First-principles data

Task: estimate the DFT (PBEsol) result for the neutral O vacancy (next to 3 Ge and 1 Mg) in Mg₄Sn₃Ge₃O₁₆ (P3m1) (26-atom host supercell, chemical potentials taken from the elemental phases).
Answer: ΔEf 4.96 eV

Q: What does HSE06 hybrid DFT give for neutral Rh on the Zn site in NbRhPtZn (I-4m2) (32-atom host supercell, chemical potentials taken from the elemental phases) (remark: doubtful: it includes the strain energy of another functional's geometry)?
A: The ΔEf is -0.32 eV.

Task: estimate the PET-MAD-S 1.6 (machine-learned potential) result for a neutral Ru-on-Zr antisite in ScZrRu2 (Fm-3m) (32-atom cell, from the pure elements).
Answer: ΔEf 2.55 eV

Task: estimate the DFT (PBEsol) result for a neutral O interstitial in RuTlTeO₆ (P312) (27-atom host supercell, chemical potentials taken from the elemental phases).
Answer: ΔEf 1.50 eV

Task: estimate the r2SCAN+SOC result for the neutral Pd vacancy (site 1 of 3) in Ba₂MgPd₄Sb₃ (P-4m2) (40-atom host supercell, chemical potentials taken from the elemental phases).
Answer: ΔEf 1.03 eV

Task: estimate the MACE-MPA-0 (machine-learned potential) result for the neutral N vacancy (site 3 of 5) in Ga₆N₅Sb (Pm) (24-atom host supercell, chemical potentials taken from the elemental phases).
Answer: ΔEf 0.64 eV

Q: What does SevenNet-l3i5+D3(BJ) (machine-learned potential) give for the neutral Se vacancy (site 3 of 5) in MgZn₆Se₅Te₂ (R3m) (42-atom host supercell, chemical potentials taken from the elemental phases)?
A: The ΔEf is 3.83 eV.

Q: What does DFT (PBEsol) give for the neutral Ti vacancy in Ti₃Ga (Pm-3n) (32-atom cell, Ti-rich growth conditions)?
A: The ΔEf is 2.04 eV.

Task: estimate the r2SCAN meta-GGA result for neutral O at an interstitial site in MgYPd₅P₂ (P4/mmm) (36-atom host supercell, chemical potentials taken from the elemental phases).
Answer: ΔEf -0.52 eV

Q: What does TM give for the neutral Ti vacancy (site 4 of 5) in Ti₅Al₁₁ (P4mm) (32-atom cell, Ti-rich growth conditions) (remark: doubtful: it includes the strain energy of another functional's geometry)?
A: The ΔEf is 2.23 eV.

Q: What does TM give for neutral Mo on the W site in NbW₂Mo₃ (Cmmm) (36-atom host supercell, chemical potentials taken from the elemental phases) (remark: doubtful: it includes the strain energy of another functional's geometry)?
A: The ΔEf is -0.01 eV.

Task: estimate the DFT (PBEsol) result for the neutral Pt vacancy in Pt₂CuAl (Pmmm) (32-atom host supercell, chemical potentials taken from the elemental phases).
Answer: ΔEf 2.08 eV

Q: What does DFT (PBEsol) give for the neutral S vacancy (site 3 of 3) in Cd₈S₃Se₅ (P3m1) (48-atom host supercell, chemical potentials taken from the elemental phases)?
A: The ΔEf is 2.78 eV.

Q: What does PET-MAD-S 1.6 (machine-learned potential) give for neutral Au on the La site (next to 2 Au and 4 Pt) in La₄Pt₃Au (Pm-3m) (32-atom host supercell, chemical potentials taken from the elemental phases)?
A: The ΔEf is 2.02 eV.

Task: estimate the PET-MAD-S 1.6 (machine-learned potential) result for neutral Cu on the Sn site in Ni₃AgCu₂Sn₂ (P-4m2) (32-atom host supercell, chemical potentials taken from the elemental phases).
Answer: ΔEf 0.51 eV

Q: What does DFT (PBEsol) give for the neutral Al vacancy (site 3 of 4) in In₃GaAl₄N₈ (Pm) (32-atom host supercell, chemical potentials taken from the elemental phases)?
A: The ΔEf is 9.21 eV.